First-principles data

Within HSE06, Cu2HgGeSe3S (space group Cm) is found to have a calculated minimum direct band gap of 0.65 eV and a calculated energy gap including spin-orbit interaction of 0.60 eV.
Within HSE06, ordered Cd0.5Zn0.5Te0.75Se0.25 (space group C2) is found to have a calculated minimum direct band gap of 1.76 eV and a calculated energy gap including spin-orbit interaction of 1.52 eV.